First-principles data

Formula & Symmetry & Case & Functional & Remark & Result \\
\hline
wurtzite GaN & #186 & (Mg(Ga)–Vac(N)) defect complex, charge state +2 & DFT (r2SCAN) & such values missed their lab check, which had only other elements & ΔEB(Ga 2p) relative to the perfect crystal (initial state, mean of 2 atoms 2.9 Å from the defect centre) 1.79 eV; Ga 2p binding energy shift relative to defect-free bulk in the initial-state approximation (single atom 3.0 Å from the defect centre) 1.68 eV; ΔEB(Ga 2p) relative to the perfect crystal (initial state, mean of 2 atoms 3.3 Å from the defect centre) 0.46 eV; ΔEB(Ga 2p) relative to the perfect crystal (initial state, mean of 2 atoms 3.7 Å from the defect centre) 0.41 eV; ΔEB(Ga 2p) relative to the perfect crystal (initial state, mean of 2 atoms 3.9 Å from the defect centre) 0.42 eV \\
zincblende GaAs & - & O(i), charge state 0 & DFT (r2SCAN) & such values missed their lab check, which had only other elements; one k-point can split like atoms by about 0.3 eV & Ga 2p binding energy shift relative to defect-free bulk in the initial-state approximation (single atom 4.2 Å from the defect centre) 0.05 eV; Ga 2p binding energy shift relative to defect-free bulk in the initial-state approximation (single atom 5.0 Å from the defect centre) -0.21 eV \\
indium gallium zinc oxide InGaZnO4 & #10 & (Al(Ga)–Al(Zn)) defect complex, +1 charge state, Ga and Zn arranged in ordered rows & DFT (r2SCAN) & such values missed their lab check, which had only other elements & Ga 2p binding energy shift from the defect-free crystal in the initial-state approximation, for one atom 2.8 Å from the defect centre (lower value of 2 site types at this distance) 0.39 eV; Ga 2p BE shift vs. defect-free bulk in the initial-state approximation (single atom 2.8 Å from the defect centre, higher-valued of 2 environments at this distance) 0.56 eV; Ga 2p binding energy shift relative to defect-free bulk in the initial-state approximation (single atom 3.6 Å from the defect centre) 0.55 eV; Zn 2p binding energy shift relative to defect-free bulk in the initial-state approximation (single atom 3.6 Å from the defect centre) 0.44 eV; Zn 2p binding energy shift from the defect-free crystal in the initial-state approximation, for one atom 4.3 Å from the defect centre (lower value of 2 site types at this distance) 0.34 eV; Zn 2p BE shift vs. defect-free bulk in the initial-state approximation (single atom 4.3 Å from the defect centre, higher-valued of 2 environments at this distance) 0.46 eV \\
β-Ga2O3 & #12 & Ta(Ga), Ga site (6 × O, 1.94–2.07 Å), q = +2 & DFT (r2SCAN) & such values missed their lab check, which had only other elements & ΔEB(Ga 2p) relative to the perfect crystal (initial state, mean of 2 atoms 3.1 Å from the defect centre) 0.99 eV; ΔEB(Ga 2p) relative to the perfect crystal (initial state, mean of 2 atoms 3.2 Å from the defect centre) 0.84 eV; Ga 2p binding energy shift from the defect-free crystal in the initial-state approximation, for one atom 3.4 Å from the defect centre (lower value of 2 site types at this distance) 0.69 eV; gallium 2p initial-state chemical shift in binding energy, referenced to the perfect lattice and averaged over the 3 atoms in the higher-valued of 2 distinct sets lying 3.4 Å from the centre of the defect 0.90 eV \\